Computed values

formula  symmetry  system  theory  result  observed
InGaAl2N4  I-4  -2.4% uniaxial strain along [100]  PBE0@PBE  computed direct band gap 4.080 eV  -
NaLiNi4O6  P-3m1, no. 164  -  PBE  volume per atom 9 Å³ per atom  -
MgCa2TeO6  Fm-3m, no. 225  -  PBE  average electron effective mass 0.38 m0  -
fluorite-type CoSi2  Fm-3m  -  PET-OMat-S (machine-learned potential)  G_VRH 79.50 GPa; Young's modulus (Voigt–Reuss–Hill average) 207.6 GPa; C11 253.7 GPa; C12 140.0 GPa; C44 99.54 GPa  Young's modulus = 160 GPa, C11 = 225 GPa (single crystal, 298 K, ultrasonic), C12 = 138 GPa (single crystal, 298 K, ultrasonic), C44 = 84 GPa (single crystal, 298 K, ultrasonic)